{"compound": "CdBe2Se3", "space_group": "#43", "method": "r2SCAN meta-GGA", "volume [Å³ per atom]": 21}
{"compound": "ZrSn15O32", "space_group": "#69", "method": "B3LYP", "volume [Å³ per atom]": 12}
{"compound": "V2Mo2O11", "space_group": "#15", "method": "r2SCAN+U", "volume [Å³ per atom]": 17}
{"compound": "CdIn2GeN4", "space_group": "#121", "method": "r2SCAN meta-GGA", "volume [Å³ per atom]": 14}
{"compound": "CdAlSbTe", "space_group": "#160", "method": "r2SCAN+rVV10", "volume [Å³ per atom]": 32}
{"compound": "Zr4TaC5", "space_group": "#139", "method": "r2SCAN meta-GGA", "volume [Å³ per atom]": 13}
{"compound": "DySbTe3", "space_group": "P2/m", "method": "rev-vdW-DF2", "volume [Å³ per atom]": 34}
{"compound": "Ti5S2", "space_group": "C2/c", "method": "r2SCAN meta-GGA", "volume [Å³ per atom]": 15}
{"compound": "Cu8FeAl15O32", "space_group": "#12", "method": "r2SCAN+U", "volume [Å³ per atom]": 9}
{"compound": "Sc3Mg3In2", "space_group": "Pm", "method": "r2SCAN+rVV10", "volume [Å³ per atom]": 22}
{"compound": "TmRuZn", "space_group": "#74", "method": "r2SCAN meta-GGA", "volume [Å³ per atom]": 17}
{"compound": "La17Sc6MoO36", "space_group": "P1", "method": "HSE06 hybrid DFT", "volume [Å³ per atom]": 16}